DFT results

LDA run on Rb2LiCrI6 in P-3m1 finished: formation energy = -1.44 eV per atom
OFR2 run on CSe5Y6 in C2/m (remark: doubtful: it includes the strain energy of another functional's geometry) finished: formation energy = -1.78 eV per atom
r²SCAN run on Fe2Sn13 in P-1 (remark: doubtful: it includes the strain energy of another functional's geometry) finished: formation energy = 0.23 eV per atom
rev-vdW-DF2 run on SnPb2O4 in P1 finished: formation energy = -1.33 eV per atom
rVV10 run on tin monosulfide in Cmc21, 2D form, layer count 1 finished: formation energy = -0.48 eV per atom
LDA run on Sr2CdSb2 in Cmc21 (remark: doubtful: it includes the strain energy of another functional's geometry) finished: formation energy = -0.86 eV per atom
r²SCAN run on Bi3Sb5O14 in P1 finished: formation energy = -1.36 eV per atom
PBEsol run on ordered Mg0.25Cd0.5Hg0.25Te in P3m1 finished: formation energy = -0.43 eV per atom
SCAN+rVV10 run on Ba3NiO4 in R-3c (remark: doubtful: it includes the strain energy of another functional's geometry) finished: formation energy = -2.48 eV per atom
rVV10 run on ordered MoReS2.5TeSe0.5 in Pm finished: formation energy = -0.46 eV per atom
r2SCAN+D3(BJ)+SOC run on Mg2Y2Cu in Ibam (remark: doubtful: it includes the strain energy of another functional's geometry) finished: formation energy = -0.09 eV per atom
rev-vdW-DF2 run on Br6In2Zr in R-3 finished: formation energy = -1.36 eV per atom